Task: estimate the r²SCAN result for the (110) surface of TiSn2O6 in P42/mnm.
Answer: ionization energy 7.70 eV

Q: What does r²SCAN give for a (011)-oriented surface of Ba10Cu5O17 in P-1?
A: The ionization energy is 2.42 eV.

Q: What does r²SCAN give for the (11-20) surface of Zn4Se3S in R3m?
A: The ionization energy is 6.03 eV.

Task: estimate the r2SCAN+rVV10 result for a (01-1)-oriented surface of triarsenic acid (H5As3O10) in P-1.
Answer: ionization energy 7.81 eV

Task: estimate the r2SCAN+rVV10 result for a (01-12)-oriented surface of magnesium cyanamide (MgCN2) in R-3m.
Answer: ionization energy 5.66 eV

Task: estimate the r2SCAN+rVV10 result for a (110)-oriented surface of chalcopyrite zinc silicon phosphide.
Answer: ionization energy 5.80 eV

Task: estimate the r²SCAN result for the (0001) surface of ilmenite-type NaNbO3 in R-3.
Answer: ionization energy 5.58 eV

Task: estimate the r2SCAN+rVV10 result for a (10-11)-oriented surface of BaMg2P2 in P-3m1.
Answer: ionization energy 3.79 eV

Task: estimate the r2SCAN+rVV10 result for a (100)-oriented surface of LiScSe2 in Fd-3m.
Answer: ionization energy 5.53 eV

Q: What does r2SCAN+rVV10 give for a (010)-oriented surface of clinohedrite (CaZnSiO4·H2O)?
A: The ionization energy is 5.76 eV.

Task: estimate the r²SCAN result for a (103)-oriented surface of Ba2SrO3 in Immm.
Answer: ionization energy 3.21 eV

Task: estimate the r2SCAN+rVV10 result for a (101)-oriented surface of Cu2Al2Te3S in C2.
Answer: ionization energy 5.17 eV

Q: What does r²SCAN give for a (201)-oriented surface of LiSbS in P4/nmm?
A: The ionization energy is 4.53 eV.

Task: estimate the r²SCAN result for the (100) surface of HfGeO4 in I41/amd.
Answer: ionization energy 7.55 eV

Q: What does r²SCAN give for a (001)-oriented surface of Ruddlesden-Popper Sr3Fe2O6 in I4/mmm?
A: The ionization energy is 3.69 eV.

Q: What does r2SCAN+rVV10 give for a (100)-oriented surface of olivine-type cadmium orthogermanate?
A: The ionization energy is 6.16 eV.

Q: What does r2SCAN+rVV10 give for a (001)-oriented surface of KSbS2 in C2/c?
A: The ionization energy is 4.86 eV.

Q: What does r2SCAN+rVV10 give for a (103)-oriented surface of Sr4Sb2O in I4/mmm?
A: The ionization energy is 2.49 eV.

Task: estimate the r²SCAN result for a (001)-oriented surface of potassium aluminum hydride (KAlH4) in P4/mmm.
Answer: ionization energy 2.96 eV

Task: estimate the r²SCAN result for a (100)-oriented surface of tetragonal yttrium orthophosphate.
Answer: ionization energy 7.54 eV

Q: What does r²SCAN give for a (210)-oriented surface of barium sulfate (BaSO4) in Pnma?
A: The ionization energy is 7.14 eV.

Task: estimate the r²SCAN result for a (10-11)-oriented surface of SrMg2P2 in P-3m1.
Answer: ionization energy 3.93 eV

Task: estimate the r²SCAN result for a (110)-oriented surface of In2SnS in I-42d.
Answer: ionization energy 4.75 eV

Q: What does r2SCAN+U+rVV10 give for a (110)-oriented surface of Ti2SnO6 in P42/mnm?
A: The ionization energy is 7.86 eV.